r2SCAN meta-GGA gives the (101) surface of Ni5Zn2Al [I4/mmm] (ending in half a plane of Zn over Ni and Ni and, on the other side, ending in half a plane of Zn over Ni and Al) a γ_avg of 2.27 J/m2 and an average isotropic surface stress (positive = tensile) of 1.4 N/m.